DFT results

With r2SCAN meta-GGA, we obtain for orthorhombic CaO6Sn2Sr (Pmc21, orthorhombic) an electron-phonon coupling strength calculated with r2SCAN for 0.05 added electrons per atom of 0.41, an α²F-weighted log-average phonon energy from r2SCAN with 0.05 excess electrons per atom of 37.7 meV, a superconducting critical temperature T_c at an electron doping of 0.05 per atom (anisotropic theory, r2SCAN) of 1.7 K and a r2SCAN superconducting T_c for n-type doping of 0.05 electrons/atom of 1.8 K.